Simulation summary

fully oxygen-covered TiN(111), with the O adatoms extending the N sublattice and a third of them carrying H, N atom (in H5N2, which has no bond to the surface; bonded to 2 H and N; donating an H bond to O) of reacted N2H4 (turned into H5N2 (with H from the slab, with no bond to the surface)), adsorbate coverage of 1.08 per nm² by r2SCAN ΔSCF on r2SCAN+rVV10 geometries (remark: not checked against measurements; an idealized termination; other products may be lower; the hole is probably overscreened in this small cell; a charge-transfer final state, so the main line may lie higher) -> core-level N 1s binding-energy shift (relative to N bonded to 2 H and N in gaseous N2H4, after adding the adsorbate-free surface's work function) -0.96 eV, final-state (screening) part of the N 1s shift (relative to N bonded to 2 H and N in gaseous N2H4, after adding the adsorbate-free surface's work function) -2.38 eV
β-Si$_3$N$_4$(0001) termination carrying 6.0 NH$_2$ + 6.0 NH per nm², N atom (in C4H14N3Zr; bonded to 2 H and Zr; accepting an H bond from N) of the adsorbed product of the step N-Zr(NMe2)3* + NH3 → N-Zr(NH2)(NMe2)2* + HNMe2 (earlier: Zr(NMe2)4 binds at N-H and loses NMe2 as HNMe2), adsorbate coverage of 0.67 per nm² by PBEsol ΔSCF on r2SCAN+rVV10 geometries (remark: not checked against measurements; the product may have lower forms) -> core-level N 1s binding-energy shift (relative to N bonded to 3 H in gaseous NH3) -4.39 eV
Ru(0001) surface with a monolayer of hydrogen adsorbed at fcc hollow sites, N atom (in C11H24N3Zr, which has no bond to the surface; bonded to H, 2 C and Zr) of reacted ZrCp(NMe2)3 (turned into C11H24N3Zr (with H from the slab, with no bond to the surface)), adsorbate coverage of 0.99 per nm² by PBEsol ΔSCF on r2SCAN+rVV10 geometries (remark: not checked against measurements; other products may be lower; the hole is probably overscreened in this small cell; a charge-transfer final state, so the main line may lie higher) -> core-level N 1s binding-energy shift (relative to N bonded to 2 C and Zr in gaseous ZrCp(NMe2)3, after adding the adsorbate-free surface's work function) 2.57 eV
Si(111), with one H on each top Si atom, N atom (in F2N; bonded to 2 F, and to Si of the surface) of reacted NF3 (split into F2N (on Si) and F (on Si)), coverage 0.87 per nm² by PBEsol ΔSCF on r2SCAN+rVV10 geometries (remark: not checked against measurements; other products may be lower; less sure, as electrons probably drifted into a level that the hole pulls down) -> core-level N 1s binding-energy shift (relative to N bonded to 3 F in gaseous NF3) -7.64 eV